With r2SCAN with HSE06 band edges, we obtain for a selenium atom occupying a phosphorus lattice site (Se_P) in γ-manganese tetraphosphide (site 4a: 0.2 0.25 0.44) (remark: further charges may be stable) a charge-state transition level (−/0) referenced to the VBM of 1.33 eV and a charge-state transition level (−/0) under the CBM of 0.39 eV.
Calculations on Cu2Rb2CsCl6 (C2/m, #12) with r2SCAN meta-GGA yield a spin-wave stiffness constant D of 35 meV Å² and an exchange stiffness of 0.04 pJ/m.
Calculations on CrZn2O4 (Imma, #74) with r2SCAN meta-GGA yield a Curie point of 155 K, a magnetic transition temperature (MFA) of 189 K, a paramagnetic Curie temperature θp of 189 K, a magnon bandwidth W of 75 meV, a spin-wave stiffness constant D of 216 meV Å² and an exchange stiffness of 2.4 pJ/m.
With r2SCAN+rVV10 with HSE06 band edges, we obtain for a BiCuS2(100)/Bi2Ti4O11(100) junction (remark: this method missed its lab check) a conduction-band offset (BiCuS2 minus Bi2Ti4O11) of -0.19 eV.
Calculations on VTiF6 (R-3, #148) with r2SCAN+U shifted to the HSE06 gap yield a limiting efficiency of a 0.5-micrometre-thick solar cell based on the direct absorption spectrum of 22.0 %.
With r2SCAN meta-GGA, we obtain for the 197Au Mössbauer spectrum of Ga3AuRh4 (P4/mmm, #123) a QS(Au) of -0.09 mm/s, an EFG Vzz (Au) of -0.88 ×10²¹ V/m² and an EFG asymmetry parameter η at the Au site of 0.00.
With r2SCAN meta-GGA, we obtain for the 197Au Mössbauer spectrum of In2Au2Pd3 (C2/m, #12) a QS(Au) of 0.90 mm/s, an EFG Vzz (Au) of 8.50 ×10²¹ V/m² and an EFG asymmetry parameter η at the Au site of 0.00.
Calculations on BaInAs2O8 (C2/m, #12) with HSE06 hybrid DFT yield a computed bandgap energy of 0.19 eV.
With r2SCAN+rVV10, we obtain for AgLa3O (Cmcm, #63) an electronic DOS g(EF) of 0.63 per eV per atom and a band value of the electronic specific heat coefficient of 7.45 mJ/(mol K²).
Calculations on Pt2Pd5Ni2 (C2/m, #12) with r2SCAN + SOC yield a m_orb(Ni) for M ∥ [1 0 0.45] of 0.070 μB, a m_orb(Pt) for M ∥ [1 0 0.45] of 0.131 μB and an orbital moment μL of Ni for b-axis magnetisation of 0.054 μB.
Calculations on a niobium atom occupying a hafnium lattice site (Nb_Hf) in Bi6HfO16P2 (C2, #5) with r2SCAN with HSE06 band edges (remark: further charges may be stable) yield a zero-phonon energy for hole capture at a centre of charge 0 of 3.49 eV.
Calculations on Fe2SrBa3O9 (P-3m1, #164) with r2SCAN + SOC yield an orbital moment of Fe for c-axis magnetisation of 0.005 μB and an orbital magnetic moment of iron with spins along the a axis of 0.007 μB.
With r2SCAN + SOC, we obtain for LaNb2Co9 (R-3m) an orbital moment of La for c-axis magnetisation of -0.030 μB, an orbital moment of Nb for c-axis magnetisation of 0.010 μB, an orbital magnetic moment of lanthanum with spins along the a axis of -0.020 μB and an orbital magnetic moment of niobium with spins along the a axis of 0.010 μB.
Calculations on a PbBr2(001)/GaTe(20-1) junction with r2SCAN+rVV10 with HSE06 band edges (remark: this method missed its lab check) yield a conduction-band offset (PbBr2 minus GaTe) of 0.03 eV.
With r2SCAN + SOC, we obtain for CuCo6La12 (Im-3, #204) a magnetic anisotropy energy density of 0.13 MJ/m³ and a magnetic anisotropy ΔE of 0.072 meV per magnetic atom.
Calculations on P-3m1 HfS2(0001) on Fm-3m PbS(111) with r2SCAN+rVV10 with HSE06 band edges (remark: this method missed its lab check) yield a conduction-band offset (HfS2 minus PbS) of -0.22 eV.